DFT results

[PBE] Ru₄Ge₃Si [R3, No. 146], under biaxial strain of +1% in the (112̄0) plane: mean atomic volume = 14.5 Å³ per atom
[MACE-MPA-0 (machine-learned potential)] Co₃Ni₂Si₁₀ [C2/m, No. 12]: mean atomic volume = 13.1 Å³ per atom
[TPSS] AlB₂N₃ [Cmc2₁, No. 36]: computed bandgap energy = 4.38 eV
[MACE-MPA-0 (machine-learned potential)] VMoN₂ [R3̄m, No. 166]: Hill shear modulus = 90.25 GPa, VRH Young's modulus = 241.9 GPa, C11 = 409.3 GPa, C12 = 197.8 GPa, C13 = 188.2 GPa, C33 = 323.8 GPa
[LDA] TaSi5C6 [P3m1]: mean atomic volume = 10.8 Å³ per atom
[LDA] MgHgSe2 [P-4m2]: lowest Γ-point phonon frequency excluding acoustic modes (imaginary reported as negative) = 35.85 cm-1
[r2SCAN+rVV10] BN [P6̄m2, No. 187], under biaxial strain of +3% in the (0001) plane: lowest Γ-point phonon frequency excluding acoustic modes (imaginary reported as negative) = 58.23 cm-1
[r²SCAN] Mo6C5 [C2/m]: average of the 5 shortest interatomic distances from the Mo site = 2.180 angstrom
[LDA] Cu3Au-type Pt₃Ni (remark: not the ground state): mean atomic volume = 13.6 Å³ per atom
[PBEsol] CeAg2P2 [P4/nmm]: mean atomic volume = 19.0 Å³ per atom
[MACE-MPA-0 (machine-learned potential)] wurtzite GaAs: Hill shear modulus = 31.76 GPa, VRH Young's modulus = 82.08 GPa, C11 = 110.8 GPa, C12 = 50.29 GPa, C13 = 32.55 GPa, C33 = 140.6 GPa; vs observed: GaAs (F-43m): shear modulus 47 GPa (polycrystal, 298 K), Young's modulus 117 GPa
[PET-MAD-S 1.6 (machine-learned potential)] Pb2ZrTiO6 [Pmm2], +2.4% biaxial strain in the (010) plane: mean atomic volume = 14.2 Å³ per atom
[rev-vdW-DF2] VSnPtSe6 [P3m1], +0.5% uniaxial strain along [11-20]: average DOS within approximately ±0.2 eV of the Fermi level = 0.370 states/eV per atom, DOS spin polarization near EF = 70.38 %, maximum site-projected spin moment = 1.428 μB, E(ε) − E(0) = 0.139 meV/atom, stress along the uniaxial loading direction (positive for tension) = 0.377 GPa
[PBEsol] ZrPt₂NiSi₄ [Pm, No. 6], uniaxial strain ∥ [001]: +1.2%: distance from Zr to its farthest first-shell neighbor = 2.968 angstrom, mean transverse normal strain = -0.484 %
[PET-OMat-S (machine-learned potential)] Rb₂InAlSe₄ [I4̄2m, No. 121]: lowest Γ-point phonon frequency excluding acoustic modes (imaginary reported as negative) = 44.76 cm-1
[LDA] cubic BaSnO₃, input structure: Amm2 (No. 38) (remark: doubtful: it includes the strain energy of another functional's geometry): relative total energy (Pm3̄m phase taken as zero) = 0.23 meV/atom